First-principles data

When Y6C2O2N (space group P-3m1, no. 164) is calculated with r2SCAN, the resistivity times mean free path is 27.4 10⁻¹⁶ Ω m², the resistivity times mean free path, along the best axis is 20.1 10⁻¹⁶ Ω m², the resistivity times mean free path, along the worst axis is 96.9 10⁻¹⁶ Ω m² and the spin polarisation of the current, negative for the minority spin is 1 %.